DFT results

Task: estimate the DFT-LDA result for Sr2MgWO6 (space group I4/m) (-1.2% biaxial strain in the (001) plane).
Answer: effective mass of electrons 1.18 m0

Task: estimate the DFT (PBE) result for LuYAl2O6 (space group R32) (at 3 GPa).
Answer: mean atomic volume 10.1 Å^3/atom